Computed values

When YbPS4 in I41/acd is calculated with r²SCAN, the ΔEf is -1.1 eV atom⁻¹.

We ran r²SCAN on hexagonal Nd-Mg-Ga compound NdMgGa in No. 189 and found that its ΔEf is -0.6 eV atom⁻¹.

When orthorhombic Ag-Au-Bi compound Ag4AuBi in No. 51 is calculated with r²SCAN, the ΔEf is 0.1 eV atom⁻¹.

When monoclinic Pd8Sb2P in No. 12 is calculated with r²SCAN, the ΔEf is -0.4 eV atom⁻¹.

When hexagonal Ti4AsN2S in No. 187 is calculated with r²SCAN, the ΔEf is -1.6 eV atom⁻¹.

We ran r²SCAN on SrCa5 in Amm2 and found that its ΔEf is 0.0 eV atom⁻¹.

When Ni2Rh3 in C2/m is calculated with r²SCAN, the ΔEf is 0.0 eV atom⁻¹.

We ran r²SCAN on Ni4Sn3Sb in Pmm2 and found that its ΔEf is -0.2 eV atom⁻¹.

We ran r²SCAN on rhombohedral lanthanum cobalt carbide (La3Co7C2) in No. 166 and found that its ΔEf is 0.0 eV atom⁻¹.

We ran r²SCAN on tetragonal lanthanum gold aluminum silicide (La2Au3Al4Si) in No. 115 and found that its ΔEf is -0.8 eV atom⁻¹.

We ran r2SCAN+rVV10 on MgTl2Po2 in Ibam and found that its ΔEf is -0.4 eV atom⁻¹.

When triclinic C12H14N2O2 in No. 2 is calculated with r2SCAN+rVV10, the ΔEf is -0.2 eV atom⁻¹.

We ran r²SCAN on orthorhombic magnesium scandium indium sulfide (MgScInS4) in No. 74 and found that its ΔEf is -1.5 eV atom⁻¹.

When CeSe2I2 in C2/m is calculated with r2SCAN+rVV10, the ΔEf is -1.2 eV atom⁻¹.

When orthorhombic nickel rhodium fluoride (NiRh2F11) in No. 45 is calculated with r2SCAN+U+rVV10, the ΔEf is -1.7 eV atom⁻¹.

We ran r2SCAN+rVV10 on monoclinic C4H4O2N2 in No. 14 and found that its ΔEf is 0.0 eV atom⁻¹.

When tetragonal lanthanum palladium indium arsenide (La2Pd4InAs3) in No. 115 is calculated with r²SCAN, the ΔEf is -1.0 eV atom⁻¹.

When orthorhombic barium strontium silver germanide (BaSrAgGe3) in No. 69 is calculated with r²SCAN, the ΔEf is -0.6 eV atom⁻¹.

We ran r²SCAN on tetragonal La-Y-Pd compound LaY4Pd5 in No. 123 and found that its ΔEf is -0.9 eV atom⁻¹.

We ran r2SCAN+rVV10 on tetragonal La4AsTe7 in No. 115 and found that its ΔEf is -1.6 eV atom⁻¹.

When C7H9NOS in P21/c is calculated with r2SCAN+rVV10, the ΔEf is -0.1 eV atom⁻¹.

When tetragonal Ba-Sr-Zn-Al compound BaSr2Zn6Al3 in No. 123 is calculated with r²SCAN, the ΔEf is -0.2 eV atom⁻¹.

When TaNbC in C2/m is calculated with r²SCAN, the ΔEf is -0.6 eV atom⁻¹.

We ran r²SCAN on Ca4AlGe3 in Pmm2 and found that its ΔEf is -0.7 eV atom⁻¹.